Calculated properties

With DFT-r2SCAN, we obtain for vacancy-mediated migration of Be in tungsten carbide (WC) (space group P-6m2) (substitutional on the C site, paired with a C vacancy, chemical potentials limited by the elemental phases or spontaneous vacancy formation, competing compounds neglected) (remark: this method missed its lab check; diffusion in real samples may be far faster) an activation energy of diffusion with equilibrium vacancies, W-rich of 5.07 eV and an activation energy of diffusion with equilibrium vacancies, C-rich of 5.53 eV. With RPBE on r2SCAN geometries, we obtain for Rh migration by the vacancy mechanism in TaSi2 (space group P6222) (on Si's site, paired with a vacancy of Si, rich limits set by the pure elements or spontaneous vacancies, ignoring other compounds) (remark: the same calculation in r2SCAN missed its lab check; diffusion in real samples may be far faster) an activation energy of diffusion with equilibrium vacancies, Ta-rich of 1.78 eV and an activation energy of diffusion with equilibrium vacancies, Si-rich of 2.45 eV. With optB86b-vdW on r2SCAN geometries, we obtain for vacancy-mediated migration of Os in zirconium monocarbide (ZrC) (space group Fm-3m) (substitutional on the C site, paired with a C vacancy, chemical potentials limited by the elemental phases or spontaneous vacancy formation, competing compounds neglected) (remark: the same calculation in r2SCAN missed its lab check; diffusion in real samples may be far faster) an activation energy of diffusion with equilibrium vacancies, Zr-rich of 1.62 eV and an activation energy of diffusion with equilibrium vacancies, C-rich of 2.81 eV. With RPBE on r2SCAN geometries, we obtain for vacancy-mediated migration of Hf in Ti2AlN (space group P63/mmc) (substitutional on the Al site, paired with V_Al) (remark: the same calculation in r2SCAN missed its lab check; an upper bound; diffusion in real samples may be far faster) an activation energy for diffusion including the vacancy formation energy relative to bulk aluminum of 3.69 eV. With DFT-r2SCAN, we obtain for vacancy-mediated migration of Li in titanium (Ti) (space group P63/mmc) (substitutional on the Ti site, paired with V_Ti) (remark: this method missed its lab check on differences between solutes; a structure wasn't relaxed in its final electronic state) a Q with thermal equilibrium vacancies of 2.74 eV and an activation energy for diffusion with a frozen-in vacancy concentration of 0.40 eV. Calculations on vacancy-mediated migration of Ge in tungsten (W) (space group Pm-3n) (substitutional on the W site, paired with V_W) with PBEsol on r2SCAN geometries (remark: the same calculation in r2SCAN missed its lab check on differences between solutes) yield a Q with thermal equilibrium vacancies of 6.09 eV and an activation energy for diffusion with a frozen-in vacancy concentration of 2.34 eV. With DFT-r2SCAN, we obtain for Ti migration by the vacancy mechanism in OsAl (space group Pm-3m) (on Al's site, paired with a vacancy of Al, rich limits set by the pure elements or spontaneous vacancies, ignoring other compounds) (remark: this method missed its lab check; diffusion in real samples may be far faster) an activation energy of diffusion with equilibrium vacancies, Os-rich of 6.80 eV and an activation energy of diffusion with equilibrium vacancies, Al-rich of 7.69 eV. With RPBE on r2SCAN geometries, we obtain for vacancy-mediated migration of Au in trimolybdenum silicide (Mo3Si) (space group Pm-3n) (substitutional on the Mo site, paired with a Mo vacancy, chemical potentials limited by the elemental phases or spontaneous vacancy formation, competing compounds neglected) (remark: the same calculation in r2SCAN missed its lab check; an upper bound; diffusion in real samples may be far faster) an activation energy of diffusion with equilibrium vacancies, Mo-rich of 3.45 eV and an activation energy of diffusion with equilibrium vacancies, Si-rich of 3.04 eV. With DFT-r2SCAN, we obtain for vacancy-mediated migration of Au in niobium disilicide (NbSi2) (space group P6222) (substitutional on the Si site, paired with a Si vacancy, chemical potentials limited by the elemental phases or spontaneous vacancy formation, competing compounds neglected) (remark: this method missed its lab check; diffusion in real samples may be far faster) an activation energy of diffusion with equilibrium vacancies, Nb-rich of 2.29 eV and an activation energy of diffusion with equilibrium vacancies, Si-rich of 3.09 eV. With PBEsol on r2SCAN geometries, we obtain for vacancy-mediated migration of Re in ScAl (space group Pm-3m) (starting pair Re_Sc–V_Sc, lowest pair with Re at Al's site, elemental or spontaneous-vacancy rich limits, no competing compounds) (remark: the same calculation in r2SCAN missed its lab check; diffusion in real samples may be far faster) an activation energy of diffusion with equilibrium vacancies, Sc-rich of 2.49 eV and an activation energy of diffusion with equilibrium vacancies, Al-rich of 1.56 eV. Calculations on Ir migration by the vacancy mechanism in MoSi2 (space group I4/mmm) (starting from Ir on Si's site and a vacancy of Si, whose lowest pair has Ir moved to Mo's site, rich limits set by the pure elements or spontaneous vacancies, ignoring other compounds) with optB86b-vdW on r2SCAN geometries (remark: the same calculation in r2SCAN missed its lab check; may not be converged with the cell's size; an upper bound; diffusion in real samples may be far faster) yield an activation energy of diffusion with equilibrium vacancies, Mo-rich of 1.63 eV and an activation energy of diffusion with equilibrium vacancies, Si-rich of 2.31 eV. Calculations on vacancy-mediated migration of Bi in Ti2AlC (space group P63/mmc) (substitutional on the Al site, paired with V_Al) with DFT-r2SCAN (remark: this method missed its lab check; diffusion in real samples may be far faster) yield an activation energy for diffusion including the vacancy formation energy relative to bulk aluminum of 3.64 eV. Calculations on Cd migration by the vacancy mechanism in MoN (space group Pnma) (on Mo's site, paired with a vacancy of Mo, axes b < c < a, rich limits set by the pure elements or spontaneous vacancies, ignoring other compounds) with DFT-r2SCAN (remark: this method missed its lab check; the perfect host can distort, which makes this less sure; a structure wasn't relaxed in its final electronic state; diffusion in real samples may be far faster) yield an activation energy of diffusion with equilibrium vacancies, Mo-rich of 3.36 eV and an activation energy of diffusion with equilibrium vacancies, N-rich of 2.33 eV. With DFT-r2SCAN, we obtain for vacancy-mediated migration of Ca in tungsten disilicide (WSi2) (space group I4/mmm) (substitutional on the Si site, paired with a Si vacancy, chemical potentials limited by the elemental phases or spontaneous vacancy formation, competing compounds neglected) (remark: this method missed its lab check; may not be converged with the cell's size; diffusion in real samples may be far faster) an activation energy of diffusion with equilibrium vacancies, W-rich of 2.07 eV and an activation energy of diffusion with equilibrium vacancies, Si-rich of 2.54 eV. Calculations on K migration by the vacancy mechanism in TaN (space group P-62m) (on Ta's site, paired with a vacancy of Ta, rich limits set by the pure elements or spontaneous vacancies, ignoring other compounds) with DFT-r2SCAN (remark: this method missed its lab check; may not be converged with the cell's size; diffusion in real samples may be far faster) yield an activation energy of diffusion with equilibrium vacancies, Ta-rich of 6.99 eV and an activation energy of diffusion with equilibrium vacancies, N-rich of 4.30 eV. Calculations on vacancy-mediated migration of K in titanium trialuminide (TiAl3) (space group I4/mmm) (substitutional on the Al site, paired with an Al vacancy, chemical potentials limited by the elemental phases or spontaneous vacancy formation, competing compounds neglected) with DFT-r2SCAN (remark: this method missed its lab check; diffusion in real samples may be far faster) yield an activation energy of diffusion with equilibrium vacancies, Ti-rich of 2.86 eV and an activation energy of diffusion with equilibrium vacancies, Al-rich of 3.44 eV. Calculations on Al migration by the vacancy mechanism in PtAl2 (space group Fm-3m) (self-diffusion, rich limits set by the pure elements or spontaneous vacancies, ignoring other compounds) with optB86b-vdW on r2SCAN geometries (remark: the same calculation in r2SCAN missed its lab check; diffusion in real samples may be far faster) yield an activation energy of diffusion with equilibrium vacancies, Pt-rich of 1.94 eV and an activation energy of diffusion with equilibrium vacancies, Al-rich of 3.27 eV. Calculations on vacancy-mediated migration of Pd in zirconium (Zr) (space group P63/mmc) (substitutional on the Zr site, paired with V_Zr) with PBEsol on r2SCAN geometries (remark: the same calculation in r2SCAN missed its lab check on differences between solutes) yield a Q with thermal equilibrium vacancies of 2.93 eV and an activation energy for diffusion with a frozen-in vacancy concentration of 0.75 eV. With PBEsol on r2SCAN geometries, we obtain for vacancy-mediated migration of Y in zirconium diboride (ZrB2) (space group P6/mmm) (substitutional on the Zr site, paired with a Zr vacancy, chemical potentials limited by the elemental phases or spontaneous vacancy formation, competing compounds neglected) (remark: the same calculation in r2SCAN missed its lab check; may not be converged with the cell's size; diffusion in real samples may be far faster) an activation energy of diffusion with equilibrium vacancies, Zr-rich of 11.97 eV and an activation energy of diffusion with equilibrium vacancies, B-rich of 8.73 eV. With RPBE on r2SCAN geometries, we obtain for vacancy-mediated migration of Mg in niobium trialuminide (NbAl3) (space group I4/mmm) (substitutional on the Al site, paired with an Al vacancy, chemical potentials limited by the elemental phases or spontaneous vacancy formation, competing compounds neglected) (remark: the same calculation in r2SCAN missed its lab check; diffusion in real samples may be far faster) an activation energy of diffusion with equilibrium vacancies, Nb-rich of 2.52 eV and an activation energy of diffusion with equilibrium vacancies, Al-rich of 3.08 eV. With RPBE on r2SCAN geometries, we obtain for Be migration by the vacancy mechanism in RuTi (space group Pm-3m) (on Ti's site, paired with a vacancy of Ti, rich limits set by the pure elements or spontaneous vacancies, ignoring other compounds) (remark: the same calculation in r2SCAN missed its lab check; may not be converged with the cell's size; an upper bound; diffusion in real samples may be far faster) an activation energy of diffusion with equilibrium vacancies, Ru-rich of 4.73 eV and an activation energy of diffusion with equilibrium vacancies, Ti-rich of 6.22 eV. Calculations on Ni migration by the vacancy mechanism in Ru2Al3 (space group I4/mmm) (on Ru's site, paired with a vacancy of Ru, rich limits set by the pure elements or spontaneous vacancies, ignoring other compounds) with RPBE on r2SCAN geometries (remark: the same calculation in r2SCAN missed its lab check; an upper bound; diffusion in real samples may be far faster) yield an activation energy of diffusion with equilibrium vacancies, Ru-rich of 5.16 eV and an activation energy of diffusion with equilibrium vacancies, Al-rich of 3.48 eV. With PBEsol on r2SCAN geometries, we obtain for Mo migration by the vacancy mechanism in RhAl (space group Pm-3m) (on Rh's site, paired with a vacancy of Rh, rich limits set by the pure elements or spontaneous vacancies, ignoring other compounds) (remark: the same calculation in r2SCAN missed its lab check; diffusion in real samples may be far faster) an activation energy of diffusion with equilibrium vacancies, Rh-rich of 5.44 eV and an activation energy of diffusion with equilibrium vacancies, Al-rich of 3.51 eV. With RPBE on r2SCAN geometries, we obtain for Ca migration by the vacancy mechanism in V2AlC (space group P63/mmc) (on Al's site, paired with a vacancy of Al) (remark: the same calculation in r2SCAN missed its lab check; an upper bound; diffusion in real samples may be far faster) an activation energy for diffusion including the vacancy formation energy relative to bulk aluminum of 3.22 eV. Calculations on vacancy-mediated migration of Mn in Ta2AlC (space group P63/mmc) (substitutional on the Al site, paired with V_Al) with PBEsol on r2SCAN geometries (remark: the same calculation in r2SCAN missed its lab check; diffusion in real samples may be far faster) yield an activation energy for diffusion including the vacancy formation energy relative to bulk aluminum of 3.97 eV. Calculations on vacancy-mediated migration of La in molybdenum monocarbide (MoC) (space group P-6m2) (substitutional on the Mo site, paired with a Mo vacancy, chemical potentials limited by the elemental phases or spontaneous vacancy formation, competing compounds neglected) with DFT-r2SCAN (remark: this method missed its lab check; diffusion in real samples may be far faster) yield an activation energy of diffusion with equilibrium vacancies, Mo-rich of 7.61 eV and an activation energy of diffusion with equilibrium vacancies, C-rich of 7.18 eV. With RPBE on r2SCAN geometries, we obtain for vacancy-mediated migration of Zr in ruthenium aluminide (RuAl) (space group Pm-3m) (starting pair Zr_Ru–V_Ru, lowest pair with Zr at Al's site, elemental or spontaneous-vacancy rich limits, no competing compounds) (remark: the same calculation in r2SCAN missed its lab check; an upper bound; diffusion in real samples may be far faster) an activation energy of diffusion with equilibrium vacancies, Ru-rich of 3.61 eV and an activation energy of diffusion with equilibrium vacancies, Al-rich of 2.34 eV. Calculations on vacancy-mediated migration of Zn in iridium monosilicide (IrSi) (space group Pnma) (substitutional on the Si site, paired with a Si vacancy, b < a < c setting, chemical potentials limited by the elemental phases or spontaneous vacancy formation, competing compounds neglected) with DFT-r2SCAN (remark: this method missed its lab check; diffusion in real samples may be far faster) yield an activation energy of diffusion with equilibrium vacancies, Ir-rich of 2.82 eV and an activation energy of diffusion with equilibrium vacancies, Si-rich of 4.29 eV. Calculations on Fe migration by the vacancy mechanism in Ti2CN (space group I41/amd) (an ordered alloy, on Ti's site, paired with a vacancy of Ti) with RPBE on r2SCAN geometries (remark: the same calculation in r2SCAN missed its lab check; diffusion in real samples may be far faster) yield an activation energy for diffusion including the vacancy formation energy relative to bulk titanium of 8.43 eV. Calculations on vacancy-mediated migration of Cr in ruthenium monosilicide (RuSi) (space group Pm-3m) (substitutional on the Ru site, paired with a Ru vacancy, chemical potentials limited by the elemental phases or spontaneous vacancy formation, competing compounds neglected) with optB86b-vdW on r2SCAN geometries (remark: the same calculation in r2SCAN missed its lab check; may not be converged with the cell's size; an upper bound; sensitive to the numerical settings; diffusion in real samples may be far faster) yield an activation energy of diffusion with equilibrium vacancies, Ru-rich of 4.87 eV and an activation energy of diffusion with equilibrium vacancies, Si-rich of 4.26 eV. Calculations on Mg migration by the vacancy mechanism in TiSi (space group Pnma) (on Si's site, paired with a vacancy of Si, axes b < c < a, rich limits set by the pure elements or spontaneous vacancies, ignoring other compounds) with RPBE on r2SCAN geometries (remark: the same calculation in r2SCAN missed its lab check; an upper bound; diffusion in real samples may be far faster) yield an activation energy of diffusion with equilibrium vacancies, Ti-rich of 3.77 eV and an activation energy of diffusion with equilibrium vacancies, Si-rich of 5.25 eV. Calculations on vacancy-mediated migration of Ga in vanadium mononitride (VN) (space group P-6m2) (substitutional on the N site, paired with a N vacancy, chemical potentials limited by the elemental phases or spontaneous vacancy formation, competing compounds neglected) with optB86b-vdW on r2SCAN geometries (remark: the same calculation in r2SCAN missed its lab check; a structure wasn't relaxed in its final electronic state; an upper bound; diffusion in real samples may be far faster) yield an activation energy of diffusion with equilibrium vacancies, V-rich of 3.85 eV and an activation energy of diffusion with equilibrium vacancies, N-rich of 6.58 eV.